monoclinic Cu3Ni2Ru in #6, -1% biaxial strain in the (010) plane | PBEsol | cell volume per atom 11.3 Å^3/atom
cubic As3B4P in #215 | GFN1-xTB (tight binding) | cell volume per atom 12.8 Å^3/atom
NaLa2TlSe4 in P2/m | r2SCAN | cell volume per atom 30.8 Å^3/atom
Al2GeSe in I-42d | SevenNet-0 (machine-learned potential) | cell volume per atom 23.8 Å^3/atom